Within r2SCAN with half a core hole, an O atom (neighbours Ga at 1.81 Å (which has 4 O), In at 2.01 Å (4 O), Zn at 2.02 Å (4 O); 1.88 Å from the defect) at an O vacancy (charge +2; the missing O was bonded to 2 In, 1 Ga and 1 Zn; nearest metals Ga at 2.1 Å, Zn at 2.4 Å, In at 2.4 Å, In at 2.6 Å and Ga at 3.2 Å) in a-In–Ga–Zn–O with cation ratio In:Ga:Zn = 2:1:2 (remark: such values missed their lab check; a learned potential made the glass) is found to have a shift in the O K-edge absorption threshold with respect to the same atom without the defect of 0.22 eV and a shift in the center of gravity of the O K-edge absorption relative to the same atom without the defect of 0.11 eV.
The reaction O-H* + SiH3(NSi2H6) → O-SiH3* + disilazane (first ligand exchange) on α-cristobalite SiO<sub>2</sub>(101) with single silanols (one OH per surface Si) at 4.9 per nm² (1.63 nm² cell) was studied in transition-state theory on r2SCAN+rVV10 (remark: this method missed its lab check on barriers), where its log10 of the rate coefficient in s⁻¹ for crossing the barrier out of the adsorbed state at 300 °C equals 4.2 and its log10 of the rate coefficient in s⁻¹ for crossing the barrier out of the adsorbed state at 400 °C equals 5.2.
Within ωB97M-V/SMD//B3LYP-D4, the aqueous Al(OH)F(H<sub>2</sub>O)-OAl(OH)<sub>2</sub>(H<sub>2</sub>O) + HF reaction (Al–O cleavage, Al<sub>2</sub>O<sub>3</sub> cluster model) (3 further explicit waters, etchant at 1 mol/L, a path on which the metal first binds the new group) (remark: this method missed its lab check; the change with temperature is unreliable; the metal has fewer neighbors than in many solids, so may react far more easily than its film; the metal may hold too few waters; ωB97M-V's barriers on metals are below measured ones; forms with a further bridge, which can be much lower, were left out) is found to have a free energy of activation ΔG<sub>act</sub> (80 °C, max. rise from reactants or any prior minimum) of 62.3 kJ/mol and a common logarithm of the transition-state theory (TST) rate per bond per second in 1 molar etchant at 80 °C of 3.7.
Within scalar-relativistic CCSD(T), the lutetium–osmium neutral-atom pair in isolation (lowest electronic state found, head-on collision, by centre-of-mass energy) (remark: not checked against measurements; lacks spin-orbit coupling, which matters here) is found to have a r<sub>min</sub>(E = 10 eV) of 1.582 angstrom, a r<sub>min</sub>(E = 30 eV) of 1.410 angstrom and a r<sub>min</sub>(E = 100 eV) of 1.186 angstrom.
Within DFT-HSE06, In-site Sc in cubic indium sesquioxide (C2-symmetric In site, neutral) is found to have a separation between the scandium atom and each of its 2 nearest oxygen atoms of 2.09 angstrom, a k<sub>stretch</sub>(Sc–O) for the 2 nearest O atoms of 3.8 eV/Å², an interatomic distance r(Sc–O) to the 3rd through 4th closest O atoms of 2.15 angstrom, a radial force constant per pair for the 3rd to 4th shortest Sc–O distances of 2.8 eV/Å², a d(Sc–O) for the 5th–6th nearest O atoms of 2.20 angstrom and a bond-stretching force constant k between Sc and its 5th through 6th closest O atoms of 1.8 eV/Å².
Within RPBE//rev-vdW-DF2, CpH adsorbed on Si-terminated NbSi2(10-12) (remark: the same calculation in rev-vdW-DF2 missed its lab check) is found to have an adsorption energy, with more negative values meaning stronger binding of -0.25 eV and an E<sub>form</sub> using CH<sub>4</sub> gas and H<sub>2</sub> gas as references of 6.25 eV.
Ga<sub>2</sub>O<sub>3</sub> (gallia) (C2/m, #12) (β-gallia-type structure, axes b < c < a, β = 104°, in biaxial tension in (001), equal strains in the plane, free along its normal) was studied in DFT-r2SCAN (remark: past the first instability in r2SCAN), where its volumetric strain under a biaxial strain of 6% equals 9.0 %, its volumetric strain under a biaxial strain of 8% equals 12.3 %, its volumetric strain under a biaxial strain of 10% equals 15.7 %, its volumetric strain under a biaxial strain of 11% equals 17.7 % and its volumetric strain under a biaxial strain of 12% equals 20.1 %.
Within RPBE//r2SCAN+rVV10, the reaction F(g) → F(surface) on F-covered Ge(100) at 4.7 F atoms/nm², starting from the clean p(2×2) buckled-dimer surface (1.28 nm² cell) (remark: r2SCAN+rVV10 missed its lab check on metals) is found to have an average reaction energy from zero to this coverage of -4.30 eV.
Within ωB97M-V//ωB97X-D3(BJ), the vapor-phase elimination of atomic O from OsOCl<sub>2</sub> to give OsCl<sub>2</sub> (remark: not checked against measurements) is found to have a 0 K bond dissociation energy of 5.39 eV.
the reaction HCN* → CH* + N* on Si/Ti-terminated C54-TiSi2(131) (axes a < b < c) was studied in harmonic transition-state theory on r2SCAN+rVV10//rev-vdW-DF2 (remark: the same calculation in rev-vdW-DF2 missed its lab check on barriers; the surface itself rearranges), where its log₁₀ of the forward rate constant k<sub>f</sub> (s⁻¹) at 200 °C equals 7.5, its log₁₀ of the forward rate constant k<sub>f</sub> (s⁻¹) at 300 °C equals 8.5 and its log₁₀ of the forward rate constant k<sub>f</sub> (s⁻¹) at 400 °C equals 9.2.
Within DFT-PBEsol, wurtzite AlN with Zn on 8.33% of the cation sites and Zr on 8.33% of the cation sites ((0001) film at +1% biaxial strain, one quasi-random Al40Zn4Zr4N48 cell) (remark: not checked against measurements) is found to have an a-axis lattice parameter of 3.203 angstrom and a cell length c of 4.975 angstrom.
monoclinic (P21/c) ZrO2 with Gd on 6.25% of the cation sites and compensating vacancies on 1.56% of the O sites (clamped to the polar phase's (111) plane at +2% biaxial strain, in its own lowest orientation, one quasi-random Zr30Gd2O63 cell) was studied in DFT-PBEsol (remark: not checked against measurements), where its shortest axis of the pseudocubic unit cell equals 4.998 angstrom, its intermediate pseudocubic lattice parameter equals 5.143 angstrom and its pseudocubic long-axis length equals 5.344 angstrom.
Within DFT-PBEsol, w-Al<sub>0.83</sub>Sc<sub>0.17</sub>N:Gd with Gd at 4.17% of cation sites (stress-free, one quasi-random Al38Sc8Gd2N48 cell, lowest unconstrained path found for polarization reversal in 48 formula units) (remark: not checked against measurements) is found to have a ferroelectric switching barrier of 71.0 meV per formula unit.
Within DFT-HSE06, Hf-site Re in monoclinic hafnium dioxide (net spin 3 μB at charge -2 and 2 μB at charge -3, in a metastable form at charge -3) (remark: one charge is never the lowest (negative U); the spin is unsure) is found to have a mass-weighted atomic displacement between the relaxed -2 and -3 charge states of 3.55 amu^½ Å and a maximum ionic displacement between the -2 and -3 charge states of 0.20 angstrom.
interstitial C near the interface of SiO2 on the polar faces of 4H-SiC (1.0 Å into the amorphous SiO2 from interface 1, the Si face, (0001), of 4H-SiC against SiO2, bonded to 1 H + 1 O + 1 Si at charge +2, bonded to 1 O + 3 Si at charge -2) was studied in DFT-HSE06 (remark: one site in one model), where its net spin polarization N↑ − N↓ in charge state -1 equals 1 μB, its closest-neighbor bond length of the C atom, to O, charge state -1 equals 1.346 angstrom, its Q(C) from IAO analysis, charge state -1 equals -0.46 e and its peak single-atom spin from Hirshfeld population analysis, on C, in the -1 charge state equals 0.50 μB.
A Zn atom (bonded to 4 O; 3.59 Å from the defect) at interstitial H (charge +1; as a hydroxyl; nearest metals Zn at 2.3 Å, In at 2.6 Å, Ga at 2.6 Å, Zn at 2.7 Å and In at 3.0 Å) in amorphous InGaZnO<sub>4</sub> generated with a cooling rate of 270 K/ps was studied in LAK on r2SCAN geometries (remark: such values missed their lab check; a learned potential made the glass), where its ⁶⁷Zn NMR quadrupolar coupling parameter C_Q equals 16.9 MHz.
hexagonal SiC (4H, P6₃mc) with 1.3×10²¹ In atoms/cm³ occupying 2.78% of the C positions (periodic array of neutral dopants, site beside 4 Si (hexagonal), at the undoped r2SCAN lattice, site symmetry 3m, no spin-orbit coupling) was studied in TASK on r2SCAN geometries (remark: not checked against measurements; another form is close in energy, and other methods may prefer it), where its theoretical mean energy of the lowest majority-spin impurity band in the gap (above the valence band edge) equals 1.19 eV, its theoretical bottom of the lowest majority-spin impurity band in the gap (above the valence band edge) equals 0.98 eV, its theoretical top of the lowest majority-spin impurity band in the gap (above the valence band edge) equals 1.28 eV, its occupied fraction of the lowest majority-spin defect band in the energy gap equals 100 %, its share on In of the lowest majority-spin impurity band in the gap equals 33 % and its share on In's neighbors of the lowest majority-spin impurity band in the gap equals 27 %.
Within ωB97M-V//ωB97X-D3(BJ), the gas-phase reaction HF + cyclo[OSiH2OSiH2] → HOSiH2OSiH2F (second reactant: a molecular model of a siloxane ring of two Si; surface modeled: silica) (remark: not checked against measurements) is found to have an enthalpic barrier at 298 K from infinitely separated reactants along the singlet reaction path of 23.7 kJ/mol.
the reaction SiBr2I* → SiBrI* + Br* on Si-terminated hexagonal MoSi2(10-11) was studied in harmonic transition-state theory on RPBE//rev-vdW-DF2 (remark: the surface itself rearranges), where its log₁₀ of the forward rate constant k<sub>f</sub> (s⁻¹) at 200 °C equals 9.6, its log₁₀ of the forward rate constant k<sub>f</sub> (s⁻¹) at 300 °C equals 10.2, its log₁₀ of the forward rate constant k<sub>f</sub> (s⁻¹) at 400 °C equals 10.5 and its base-10 logarithm of the per-site reverse rate constant in s⁻¹ at 300 °C and unit coverages equals 4.0.
Within r2SCAN on HSE06 geometries, Al-site C in w-aluminium nitride (charge -2, spin 1/2, about Cs symmetry) (remark: this charge is never the stable one) is found to have a spin population summed over all Al atoms of 0.09 electrons, a spin population summed over all C atoms of 0.69 electrons and a spin population summed over all N atoms of 0.22 electrons.
Within DFT-r2SCAN, a H interstitial defect in monoclinic zirconium oxide (charge -1) (remark: such values missed their lab check, which had only other elements) is found to have an initial-state Zr 3d core-level binding-energy shift relative to the perfect crystal, averaged over 2 atoms 2.0 Å from the defect center of -0.33 eV, an initial-state Zr 3d core-level binding energy shift relative to the pristine crystal for an atom 2.4 Å from the defect center of -0.16 eV, an initial-state Zr 3d core-level binding energy shift relative to the pristine crystal for an atom 3.1 Å from the defect center of -0.17 eV, an initial-state Zr 3d core-level binding-energy shift relative to the perfect crystal, averaged over 2 atoms 3.2 Å from the defect center of -0.12 eV, an initial-state Zr 3d core-level binding energy shift relative to the pristine crystal for an atom 4.1 Å from the defect center of -0.39 eV and an initial-state Zr 3d core-level binding energy shift relative to the pristine crystal for an atom 4.2 Å from the defect center of -0.29 eV.
Within a collision-limit estimate on ωB97M-V//PBE0-D3(BJ), the gas-phase reaction S(NH2)2 → S(NH2) + NH2 (remark: not checked against measurements) is found to have a log10 k<sub>∞</sub> (s⁻¹), upper bound, 200 °C of -9.3, a log10 k<sub>∞</sub> (s⁻¹), upper bound, 300 °C of -4.4 and a log10 k<sub>∞</sub> (s⁻¹), upper bound, 400 °C of -1.0.
Within r2SCAN on r2SCAN+rVV10 cells, Nb<sub>2</sub>O<sub>5</sub> (amorphous) (remark: a learned potential made the glass) is found to have a static dielectric constant of 28.26 and an electronic dielectric constant of 4.80.
Within DFT-r2SCAN, Ag on Ti's site in rutile TiO2 (P42/mnm) (net spin 0 μB at charge +1 and 1 μB at charge 0) (remark: the same atoms are lower as another defect; depends on the cell's size; the host also self-traps holes; such barriers missed their lab check, and real ones can be far lower) is found to have a height of the crossing point above the initial-state minimum in the configuration coordinate diagram, hole capture at q = 0 of 0.07 eV and a Marcus-theory energy barrier to hole capture, initial charge 0 of 0.07 eV.